First-principles data

formula, space group, case, functional, remark, result
InAlPAs, Pmm2, uniaxial strain ∥ [001]: -1.5%, GW (G₀W₀@HSE06), -, calculated minimum vertical band gap 1.919 eV
LiAuC2, P-6m2, -, DFT-HSE06, -, calculated band gap 2.30 eV
ZrSn2S5Se, P3m1, -, sX-LDA, -, me* 0.60 m₀
CrRh3, Pm-3m, -, rVV10, -, enthalpy of formation -0.10 eV per atom
HfMnGa, I4mm, -, DFT (LDA), -, lowest Γ-point phonon frequency excluding acoustic modes (imaginary reported as negative) 168.1 cm⁻¹
HfPtZnCu, I-4m2, -, DFT-r2SCAN, -, atomic volume 15.4 Å3/atom
NaTaN2, R-3m, pressure: 5 GPa, DFT-PBEsol, -, atomic volume 11.4 Å3/atom
Cu2O, Pn-3m, -, DFT (LDA), -, lowest Γ-point phonon frequency excluding acoustic modes (imaginary reported as negative) 57.82 cm⁻¹
MgSc2O4, Cmce, -, DD-PBE0, -, calculated band gap 6.00 eV
AgBi3S6, P-1, uniaxial strain ∥ [010]: -0.8%, DFT-r2SCAN, -, atomic volume 24.8 Å3/atom
VNbSiGe, Pmm2, -, DFT-PBEsol, -, lowest Γ-point phonon frequency excluding acoustic modes (imaginary reported as negative) 157.7 cm⁻¹; total EPC strength λ 0.362; average distance an electron travels between collisions at 300 K 6.253 nm
Rb2CdF4, I4/mmm, -, DFT-r2SCAN, -, calculated band gap 4.62 eV
TaW2MoP4, Amm2, -, DFT-HSE06, -, calculated band gap 0.00 eV
Ag2GaAlS4, I-4, -, PET-OMat-S+D3(BJ) (machine-learned potential), without LO-TO splitting, top zone-centre optical mode 437 cm⁻¹
TaAsSe, Pbcm, -, DFT-PBEsol, -, enthalpy of formation -0.43 eV per atom
Mo2SSe2Te, P3m1, -, LDA (VWN), -, mean density of states in a window of roughly ±0.2 eV centred on EF 0.417 states/eV per atom
Zr2PdAuCu2In2, P-4m2, -, DFT-PBEsol, -, ρ(300 K) 20.8 μΩ cm
Ga2AlSbAs2, Cm, -, PET-OMAD-S (machine-learned potential), without LO-TO splitting, top zone-centre optical mode 343 cm⁻¹
Li2GeTe3, Imm2, -, M11, -, calculated band gap 5.05 eV
CdCu2O3, Pmmn, -, WC, -, mean density of states in a window of roughly ±0.4 eV centred on EF 0.294 states/eV per atom
PbP2Te4, R-3m, -, DFT (LDA), -, atomic volume 26.4 Å3/atom
Ge2SiC, Pmm2, -, optPBE-vdW, -, calculated band gap 0.00 eV
ZnTiF6, Fm-3m, -, DFT (LDA), doubtful: it includes the strain energy of another functional's geometry, enthalpy of formation -3.18 eV per atom
W2Al2SO7, Imm2, -, AM05, -, calculated band gap 0.00 eV